Computed values

Q: What does r²SCAN+rVV10 give for C18H24FeN14O6 in R-3, No. 148?
A: The average Bader volume of Fe is 8.3 Å^3, the average Bader volume of C is 10.2 Å^3, the average Bader volume of O is 15.7 Å^3, the average Bader volume of N is 11.7 Å^3 and the average Bader volume of H is 5.0 Å^3.

Task: estimate the r2SCAN result for ScNbCoRu in P4mm, No. 99.
Answer: average Bader volume of Sc 10.4 Å^3, average Bader volume of Nb 13.9 Å^3, average Bader volume of Co 17.4 Å^3 and average Bader volume of Ru 21.0 Å^3

Q: What does r²SCAN+rVV10 give for Lu2NBr3 in C2/m, No. 12?
A: The average Bader volume of Lu is 13.8 Å^3, the average Bader volume of N is 16.7 Å^3 and the average Bader volume of Br is 33.7 Å^3.

Task: estimate the r2SCAN result for CrNi6In in P4/mmm, No. 123.
Answer: average Bader volume of Cr 9.7 Å^3, average Bader volume of Ni 11.7 Å^3 and average Bader volume of In 14.0 Å^3

Q: What does r²SCAN+rVV10 give for C14H14B2N2O12Pt in P-1, No. 2?
A: The average Bader volume of N is 13.1 Å^3, the average Bader volume of H is 4.0 Å^3, the average Bader volume of Pt is 19.9 Å^3, the average Bader volume of B is 1.9 Å^3, the average Bader volume of C is 8.7 Å^3 and the average Bader volume of O is 16.4 Å^3.

Task: estimate the r2SCAN result for Na2SrGdF8 in I-4m2.
Answer: average Bader volume of Na 8.3 Å^3, average Bader volume of Sr 15.9 Å^3, average Bader volume of Gd 13.5 Å^3 and average Bader volume of F 15.4 Å^3

Task: estimate the r²SCAN+rVV10 result for K3Sm2DyS6 in C2/m, No. 12.
Answer: average Bader volume of K 20.8 Å^3, average Bader volume of Sm 17.8 Å^3, average Bader volume of Dy 15.8 Å^3 and average Bader volume of S 33.5 Å^3

Q: What does r²SCAN+U+rVV10 give for NaLiMn2Br6 in R3, No. 146?
A: The average Bader volume of Na is 9.1 Å^3, the average Bader volume of Li is 3.9 Å^3, the average Bader volume of Mn is 12.5 Å^3 and the average Bader volume of Br is 36.0 Å^3.

Q: What does r2SCAN give for TiPdAl2 in P4/mmm, No. 123?
A: The average Bader volume of Ti is 11.1 Å^3, the average Bader volume of Pd is 23.9 Å^3 and the average Bader volume of Al is 12.8 Å^3.

Task: estimate the r²SCAN+rVV10 result for HfSnSe3 in Pnma.
Answer: average Bader volume of Hf 13.2 Å^3, average Bader volume of Sn 26.5 Å^3 and average Bader volume of Se 31.5 Å^3

Task: estimate the r2SCAN result for Nb9O21(PO4) in I-4.
Answer: average Bader volume of Nb 9.3 Å^3, average Bader volume of P 2.7 Å^3 and average Bader volume of O 14.9 Å^3

Q: What does r²SCAN+rVV10 give for C9H20Br5N in I-4, No. 82?
A: The average Bader volume of C is 8.8 Å^3, the average Bader volume of H is 6.5 Å^3, the average Bader volume of N is 7.2 Å^3 and the average Bader volume of Br is 34.6 Å^3.

Task: estimate the r2SCAN result for zeolite SSZ-24 (SiO2) in P6/mcc, No. 192.
Answer: average Bader volume of Si 2.7 Å^3 and average Bader volume of O 18.6 Å^3

Task: estimate the r2SCAN result for Ta2Pd3Pt2 in C2/m.
Answer: average Bader volume of Ta 12.6 Å^3, average Bader volume of Pd 15.6 Å^3 and average Bader volume of Pt 18.3 Å^3

Q: What does r2SCAN give for KZn4P3 in R-3m, No. 166?
A: The average Bader volume of K is 20.8 Å^3, the average Bader volume of Zn is 14.6 Å^3 and the average Bader volume of P is 26.7 Å^3.

Task: estimate the r2SCAN result for Cs2CO3 in P21/c, No. 14.
Answer: average Bader volume of Cs 35.2 Å^3, average Bader volume of C 3.7 Å^3 and average Bader volume of O 17.4 Å^3

Q: What does r²SCAN+rVV10 give for C9H9CuNO2S in P-1, No. 2?
A: The average Bader volume of N is 11.3 Å^3, the average Bader volume of H is 6.4 Å^3, the average Bader volume of Cu is 11.2 Å^3, the average Bader volume of C is 9.8 Å^3, the average Bader volume of O is 12.4 Å^3 and the average Bader volume of S is 25.5 Å^3.

Task: estimate the r2SCAN result for Ca3Mg4Ge4 in Immm.
Answer: average Bader volume of Ca 15.1 Å^3, average Bader volume of Mg 7.4 Å^3 and average Bader volume of Ge 42.8 Å^3

Task: estimate the r2SCAN result for LaFePdSi2 in I-4m2, No. 119.
Answer: average Bader volume of La 20.6 Å^3, average Bader volume of Fe 13.8 Å^3, average Bader volume of Pd 19.5 Å^3 and average Bader volume of Si 17.6 Å^3

Task: estimate the r²SCAN+rVV10 result for C8H3ClN4S4 in P21/c, No. 14.
Answer: average Bader volume of C 9.5 Å^3, average Bader volume of H 4.7 Å^3, average Bader volume of N 13.3 Å^3, average Bader volume of S 24.5 Å^3 and average Bader volume of Cl 28.8 Å^3

Task: estimate the r²SCAN+rVV10 result for Ca5P3 in I4/mcm.
Answer: average Bader volume of Ca 15.4 Å^3 and average Bader volume of P 38.0 Å^3

Task: estimate the r²SCAN+rVV10 result for SbAsP2 in R3m.
Answer: average Bader volume of Sb 27.6 Å^3, average Bader volume of As 24.6 Å^3 and average Bader volume of P 18.8 Å^3

Task: estimate the r2SCAN result for LaMg2PtSn in I4mm, No. 107.
Answer: average Bader volume of La 24.2 Å^3, average Bader volume of Mg 7.2 Å^3, average Bader volume of Pt 40.5 Å^3 and average Bader volume of Sn 40.5 Å^3

Task: estimate the r2SCAN result for Sr2Mg3Zn4Al in P-4m2, No. 115.
Answer: average Bader volume of Sr 21.3 Å^3, average Bader volume of Mg 9.7 Å^3, average Bader volume of Zn 34.4 Å^3 and average Bader volume of Al 23.1 Å^3

Task: estimate the r2SCAN result for Ba3SrIn in Pmma, No. 51.
Answer: average Bader volume of Ba 44.4 Å^3, average Bader volume of Sr 70.3 Å^3 and average Bader volume of In 62.5 Å^3

Task: estimate the r2SCAN result for CaCuF5 in C2/c, No. 15.
Answer: average Bader volume of Ca 11.6 Å^3, average Bader volume of Cu 7.0 Å^3 and average Bader volume of F 15.4 Å^3

Task: estimate the r2SCAN result for Y2Al3 in Fdd2, No. 43.
Answer: average Bader volume of Y 17.8 Å^3 and average Bader volume of Al 25.7 Å^3

Task: estimate the r2SCAN result for AuZn2 in Cmcm, No. 63.
Answer: average Bader volume of Au 20.5 Å^3 and average Bader volume of Zn 12.5 Å^3

Task: estimate the r2SCAN result for AgPbSbS3 in P21/c.
Answer: average Bader volume of Ag 21.2 Å^3, average Bader volume of Pb 24.4 Å^3, average Bader volume of Sb 22.3 Å^3 and average Bader volume of S 25.9 Å^3

Task: estimate the r2SCAN result for Y3Sc5S8 in R-3m, No. 166.
Answer: average Bader volume of Y 14.7 Å^3, average Bader volume of Sc 11.1 Å^3 and average Bader volume of S 25.5 Å^3

Q: What does r2SCAN give for ScZrFeCu in F-43m, No. 216?
A: The average Bader volume of Sc is 11.1 Å^3, the average Bader volume of Zr is 15.7 Å^3, the average Bader volume of Fe is 20.5 Å^3 and the average Bader volume of Cu is 19.2 Å^3.

Task: estimate the r2SCAN result for LiSbF6 in R-3.
Answer: average Bader volume of Li 3.0 Å^3, average Bader volume of Sb 8.1 Å^3 and average Bader volume of F 15.1 Å^3